DFT results

Within r2SCAN+rVV10, a freestanding HfO2 membrane with (-111) faces and 5 cation layers, derived from the monoclinic P21/c polymorph (each face with 4 extra O in peroxide form per 44 Å² surface cell) (remark: not checked against measurements) is found to have a mean nearest-neighbor cation–anion distance in cation layer 1 from the surface (two-face average) of 2.134 Å, a mean nearest-neighbor cation–anion distance in cation layer 2 from the surface (two-face average) of 2.126 Å and a mean nearest-neighbor cation–anion distance in cation layer 3 from the surface (two-face average) of 2.127 Å. Within r2SCAN+rVV10, a freestanding Hf0.5Zr0.5O2 membrane with (-101) faces and 8 cation layers, derived from the monoclinic P21/c polymorph (Hf and Zr on alternating planes, each surface covered with 1 HF per 35 Å² cell) (remark: not checked against measurements) is found to have a mean nearest-neighbor cation–anion distance in cation layer 1 from the surface (two-face average) of 2.085 Å, a mean nearest-neighbor cation–anion distance in cation layer 2 from the surface (two-face average) of 2.134 Å, a mean nearest-neighbor cation–anion distance in cation layer 3 from the surface (two-face average) of 2.135 Å and a mean nearest-neighbor cation–anion distance in cation layer 4 from the surface (two-face average) of 2.134 Å. a freestanding corundum-type Al2O3 (α phase, R-3c) nanosheet with (0001) faces and a thickness of 5 cation layers (Miller indices referred to a 4.8 × 4.8 × 13.0 Å cell, clean surface) was studied in r2SCAN+rVV10 (remark: not checked against measurements), where its mean nearest-neighbor cation–anion distance in cation layer 1 from the surface (two-face average) equals 1.798 Å, its mean nearest-neighbor cation–anion distance in cation layer 2 from the surface (two-face average) equals 1.900 Å and its mean nearest-neighbor cation–anion distance in cation layer 3 from the surface (two-face average) equals 1.906 Å. Within r2SCAN+rVV10, a free-standing (100) film of 3 cation layers cut from body-centred tetragonal (P42/mnm) AlN (Miller indices referred to a 5.3 × 5.3 × 3.1 Å cell, clean surface) (remark: not checked against measurements) is found to have a mean nearest-neighbor cation–anion distance in cation layer 1 from the surface (two-face average) of 1.825 Å and a mean nearest-neighbor cation–anion distance in cation layer 2 from the surface (two-face average) of 1.860 Å. Within r2SCAN+rVV10, a free-standing (101) film of 5 cation layers cut from tetragonal (P42/nmc) ZrO2 (indexed on a 3.6 × 3.6 × 5.2 Å cell, at -3% biaxial strain, bare) (remark: not checked against measurements) is found to have a mean nearest-neighbor cation–anion distance in cation layer 1 from the surface (two-face average) of 2.165 Å, a mean nearest-neighbor cation–anion distance in cation layer 2 from the surface (two-face average) of 2.158 Å and a mean nearest-neighbor cation–anion distance in cation layer 3 from the surface (two-face average) of 2.155 Å. Within r2SCAN+rVV10, a substrate-free film of 10 cation layers cut parallel to (001) from crystalline TiO2 of the α-PbO2 structure type (Pbcn) (Miller indices referred to a 4.5 × 5.5 × 4.9 Å cell, clean surface) (remark: not checked against measurements) is found to have a mean nearest-neighbor cation–anion distance in cation layer 1 from the surface (two-face average) of 1.877 Å, a mean nearest-neighbor cation–anion distance in cation layer 2 from the surface (two-face average) of 1.936 Å, a mean nearest-neighbor cation–anion distance in cation layer 3 from the surface (two-face average) of 1.938 Å, a mean nearest-neighbor cation–anion distance in cation layer 4 from the surface (two-face average) of 1.941 Å and a mean nearest-neighbor cation–anion distance in cation layer 5 from the surface (two-face average) of 1.940 Å. a freestanding Ga2O3 membrane with (-201) faces and 6 cation layers, taken from the β polymorph (C2/m) (indexed on a 12.2 × 3.0 × 5.8 Å cell, 2×1 cell, with 2 × (O replaced by NH) on each face per 45 Å² cell) was studied in r2SCAN+rVV10 (remark: not checked against measurements), where its mean nearest-neighbor cation–anion distance in cation layer 1 from the surface (two-face average) equals 1.927 Å, its mean nearest-neighbor cation–anion distance in cation layer 2 from the surface (two-face average) equals 1.930 Å and its mean nearest-neighbor cation–anion distance in cation layer 3 from the surface (two-face average) equals 1.930 Å. a substrate-free GeO2 film (tetragonal rutile, P42/mnm) with (110) orientation and 4 layers of cations (2 by 1 cell, each surface having taken up 5 H2O for every 36 Å²) was studied in r2SCAN+rVV10 (remark: not checked against measurements), where its mean nearest-neighbor cation–anion distance in cation layer 1 from the surface (two-face average) equals 1.889 Å and its mean nearest-neighbor cation–anion distance in cation layer 2 from the surface (two-face average) equals 1.887 Å. a free-standing (100) film of 6 cation layers cut from body-centred tetragonal (P42/mnm) GaN (planes indexed in a 5.5 × 5.5 × 3.2 Å lattice, (2×1) surface mesh, loading of 2 HF/35 Å² on each face) was studied in r2SCAN+rVV10 (remark: not checked against measurements), where its mean nearest-neighbor cation–anion distance in cation layer 1 from the surface (two-face average) equals 1.925 Å, its mean nearest-neighbor cation–anion distance in cation layer 2 from the surface (two-face average) equals 1.947 Å and its mean nearest-neighbor cation–anion distance in cation layer 3 from the surface (two-face average) equals 1.946 Å.